When Ag3Br2Cl (P3m1) is calculated with r2SCAN+rVV10, the linear pressure coefficient of E_g is -41.2 meV/GPa, the computed hydrostatic deformation potential of the gap (dE_g/dlnV) is 1.45 eV, the computed V(∂E_g^dir/∂V) is 1.45 eV and the hydrostatic bulk modulus is 35.2 GPa.
When cubic SnCuRuNb (F-43m) is calculated with DFT-r2SCAN, the linear pressure coefficient of E_g is -5.8 meV/GPa, the computed hydrostatic deformation potential of the gap (dE_g/dlnV) is 1.13 eV, the computed V(∂E_g^dir/∂V) is -1.55 eV and the hydrostatic bulk modulus is 194 GPa.
We ran r2SCAN+rVV10 on C8H10KNO6S (P-1) and found that its linear pressure coefficient of E_g is -68.8 meV/GPa, its computed hydrostatic deformation potential of the gap (dE_g/dlnV) is 1.27 eV, its computed V(∂E_g^dir/∂V) is 1.23 eV and its hydrostatic bulk modulus is 18.4 GPa.
When tetragonal MoZrScO6 (P4_2nm) is calculated with r2SCAN+U, the linear pressure coefficient of E_g is -6.1 meV/GPa, the computed hydrostatic deformation potential of the gap (dE_g/dlnV) is 1.28 eV, the computed V(∂E_g^dir/∂V) is 1.28 eV, the d ln μ/d ln V of the magnetic moment μ is 0.44 and the hydrostatic bulk modulus is 210 GPa.
We ran DFT-r2SCAN on Sr3ZrF10 (Cmcm) and found that its linear pressure coefficient of E_g is 2.8 meV/GPa, its computed hydrostatic deformation potential of the gap (dE_g/dlnV) is -0.21 eV, its computed V(∂E_g^dir/∂V) is -0.21 eV and its hydrostatic bulk modulus is 76.0 GPa.
We ran DFT-r2SCAN on orthorhombic HfCuKS3 (Cmcm) and found that its linear pressure coefficient of E_g is -13.1 meV/GPa, its computed hydrostatic deformation potential of the gap (dE_g/dlnV) is 0.53 eV, its computed V(∂E_g^dir/∂V) is 0.09 eV and its hydrostatic bulk modulus is 40.6 GPa.
We ran DFT-r2SCAN on trigonal barium tetragermanate (P321) and found that its linear pressure coefficient of E_g is 64.2 meV/GPa, its computed hydrostatic deformation potential of the gap (dE_g/dlnV) is -6.34 eV, its computed V(∂E_g^dir/∂V) is -6.34 eV and its hydrostatic bulk modulus is 98.8 GPa.
When orthorhombic Zr2YF11 (Ibam) is calculated with DFT-r2SCAN, the linear pressure coefficient of E_g is 36.0 meV/GPa, the computed hydrostatic deformation potential of the gap (dE_g/dlnV) is -3.40 eV and the hydrostatic bulk modulus is 94.3 GPa.
When monoclinic C2H3AgN6O2 (P2_1/c) is calculated with r2SCAN+rVV10, the linear pressure coefficient of E_g is -110 meV/GPa, the computed hydrostatic deformation potential of the gap (dE_g/dlnV) is 2.88 eV, the computed V(∂E_g^dir/∂V) is 2.62 eV and the hydrostatic bulk modulus is 26.1 GPa.
We ran r2SCAN+rVV10 on monoclinic CuLaSe2 (P2_1/c) and found that its linear pressure coefficient of E_g is -56.0 meV/GPa, its computed hydrostatic deformation potential of the gap (dE_g/dlnV) is 3.71 eV, its computed V(∂E_g^dir/∂V) is 3.71 eV and its hydrostatic bulk modulus is 66.3 GPa.
When BiTiWO6 (C2) is calculated with r2SCAN+U, the linear pressure coefficient of E_g is -5.7 meV/GPa, the computed hydrostatic deformation potential of the gap (dE_g/dlnV) is 0.76 eV, the computed V(∂E_g^dir/∂V) is 0.32 eV, the d ln μ/d ln V of the magnetic moment μ is 0.13 and the hydrostatic bulk modulus is 133 GPa.
When monoclinic C7H5O2I (P2_1) is calculated with r2SCAN+rVV10, the linear pressure coefficient of E_g is -157 meV/GPa, the computed hydrostatic deformation potential of the gap (dE_g/dlnV) is 2.01 eV, the computed V(∂E_g^dir/∂V) is 1.85 eV and the hydrostatic bulk modulus is 12.8 GPa.
When Sr6ScCr(BO3)6 (R-3) is calculated with r2SCAN+U, the linear pressure coefficient of E_g is 14.6 meV/GPa, the computed hydrostatic deformation potential of the gap (dE_g/dlnV) is -1.39 eV, the computed V(∂E_g^dir/∂V) is -1.21 eV, the d ln μ/d ln V of the magnetic moment μ is 0.07 and the hydrostatic bulk modulus is 95.2 GPa.
We ran DFT-r2SCAN on Sr3MgNb2O9 (P-3m1) and found that its linear pressure coefficient of E_g is 7.3 meV/GPa, its computed hydrostatic deformation potential of the gap (dE_g/dlnV) is -1.10 eV, its computed V(∂E_g^dir/∂V) is -1.73 eV and its hydrostatic bulk modulus is 151 GPa.
We ran r2SCAN+rVV10 on C12H16CuN4O4 (P21/c) and found that its linear pressure coefficient of E_g is -30.7 meV/GPa, its computed hydrostatic deformation potential of the gap (dE_g/dlnV) is 0.53 eV, its computed V(∂E_g^dir/∂V) is 0.54 eV and its hydrostatic bulk modulus is 17.3 GPa.
When triclinic C16H26B2N2O8 (P1) is calculated with r2SCAN+rVV10, the linear pressure coefficient of E_g is -31.7 meV/GPa, the computed hydrostatic deformation potential of the gap (dE_g/dlnV) is 0.45 eV, the computed V(∂E_g^dir/∂V) is 0.45 eV and the hydrostatic bulk modulus is 14.1 GPa.
We ran r2SCAN+rVV10 on triclinic C20H16Br2 (P-1) and found that its linear pressure coefficient of E_g is -140 meV/GPa, its computed hydrostatic deformation potential of the gap (dE_g/dlnV) is 1.58 eV, its computed V(∂E_g^dir/∂V) is 1.06 eV and its hydrostatic bulk modulus is 11.3 GPa.
We ran DFT-r2SCAN on orthorhombic strontium hydroxide iodide (Pnma) and found that its linear pressure coefficient of E_g is 189 meV/GPa, its computed hydrostatic deformation potential of the gap (dE_g/dlnV) is -4.83 eV, its computed V(∂E_g^dir/∂V) is -4.83 eV and its hydrostatic bulk modulus is 25.5 GPa.
When monoclinic Cu2Ba2S3 (C2/m) is calculated with r2SCAN+rVV10, the linear pressure coefficient of E_g is -60.9 meV/GPa, the computed hydrostatic deformation potential of the gap (dE_g/dlnV) is 2.97 eV, the computed V(∂E_g^dir/∂V) is -0.22 eV and the hydrostatic bulk modulus is 48.8 GPa.
When LiBC2O4F2 (Cmcm) is calculated with DFT-r2SCAN, the linear pressure coefficient of E_g is -54.5 meV/GPa, the computed hydrostatic deformation potential of the gap (dE_g/dlnV) is 0.96 eV, the computed V(∂E_g^dir/∂V) is 0.67 eV and the hydrostatic bulk modulus is 17.6 GPa.
We ran DFT-r2SCAN on tetragonal Al7Ca6O16F (I-42d) and found that its linear pressure coefficient of E_g is 22.6 meV/GPa, its computed hydrostatic deformation potential of the gap (dE_g/dlnV) is -2.52 eV, its computed V(∂E_g^dir/∂V) is -2.52 eV and its hydrostatic bulk modulus is 111 GPa.
We ran r2SCAN+rVV10 on triclinic C9H3F5O2 (P-1) and found that its linear pressure coefficient of E_g is -94.6 meV/GPa, its computed hydrostatic deformation potential of the gap (dE_g/dlnV) is 1.23 eV, its computed V(∂E_g^dir/∂V) is 1.11 eV and its hydrostatic bulk modulus is 13.0 GPa.
We ran DFT-r2SCAN on rhombohedral PtCa4O6 (R-3c) and found that its linear pressure coefficient of E_g is 13.8 meV/GPa, its computed hydrostatic deformation potential of the gap (dE_g/dlnV) is -1.63 eV, its computed V(∂E_g^dir/∂V) is -1.23 eV and its hydrostatic bulk modulus is 118 GPa.
We ran DFT-r2SCAN on monoclinic PtSr2SbO6 (C2/m) and found that its linear pressure coefficient of E_g is 3.9 meV/GPa, its computed hydrostatic deformation potential of the gap (dE_g/dlnV) is -0.45 eV, its computed V(∂E_g^dir/∂V) is -0.52 eV, its d ln μ/d ln V of the magnetic moment μ is 0.20 and its hydrostatic bulk modulus is 115 GPa.
When orthorhombic MnSiPO (Pmc2_1) is calculated with DFT-r2SCAN, the linear pressure coefficient of E_g is -18.4 meV/GPa, the computed hydrostatic deformation potential of the gap (dE_g/dlnV) is 1.11 eV, the computed V(∂E_g^dir/∂V) is 2.34 eV, the d ln μ/d ln V of the magnetic moment μ is 0.39 and the hydrostatic bulk modulus is 60.4 GPa.
When PtGeSe4 (C2/m) is calculated with r2SCAN+rVV10, the linear pressure coefficient of E_g is -150 meV/GPa, the computed hydrostatic deformation potential of the gap (dE_g/dlnV) is 5.05 eV, the computed V(∂E_g^dir/∂V) is 3.56 eV and the hydrostatic bulk modulus is 33.8 GPa.
We ran r2SCAN+U on rhombohedral Ti3MgO6 (R-3) and found that its linear pressure coefficient of E_g is -3.7 meV/GPa, its computed hydrostatic deformation potential of the gap (dE_g/dlnV) is 0.56 eV, its computed V(∂E_g^dir/∂V) is -0.16 eV, its d ln μ/d ln V of the magnetic moment μ is 0.53 and its hydrostatic bulk modulus is 153 GPa.
We ran r2SCAN+rVV10 on AgInZrSe3 (P21/m) and found that its linear pressure coefficient of E_g is -125 meV/GPa, its computed hydrostatic deformation potential of the gap (dE_g/dlnV) is 4.65 eV, its computed V(∂E_g^dir/∂V) is 4.08 eV and its hydrostatic bulk modulus is 37.1 GPa.
We ran r2SCAN+rVV10 on triclinic (C4H8N10)Cl2·2H2O (P-1) and found that its linear pressure coefficient of E_g is -5.6 meV/GPa, its computed hydrostatic deformation potential of the gap (dE_g/dlnV) is 0.10 eV, its computed V(∂E_g^dir/∂V) is -0.17 eV and its hydrostatic bulk modulus is 17.5 GPa.
We ran DFT-r2SCAN on orthorhombic trilithium hexafluorogallate (Pna2_1) and found that its linear pressure coefficient of E_g is 68.9 meV/GPa, its computed hydrostatic deformation potential of the gap (dE_g/dlnV) is -4.33 eV, its computed V(∂E_g^dir/∂V) is -4.33 eV and its hydrostatic bulk modulus is 62.8 GPa.
We ran r2SCAN+rVV10 on triclinic CuCdCl4·4H2O (P-1) and found that its linear pressure coefficient of E_g is -55.8 meV/GPa, its computed hydrostatic deformation potential of the gap (dE_g/dlnV) is 1.52 eV, its computed V(∂E_g^dir/∂V) is 1.50 eV, its d ln μ/d ln V of the magnetic moment μ is 0.10 and its hydrostatic bulk modulus is 27.2 GPa.
We ran DFT-r2SCAN on trigonal WAgAsO6 (P-31c) and found that its linear pressure coefficient of E_g is -81.3 meV/GPa, its computed hydrostatic deformation potential of the gap (dE_g/dlnV) is 5.11 eV, its computed V(∂E_g^dir/∂V) is 4.55 eV and its hydrostatic bulk modulus is 62.8 GPa.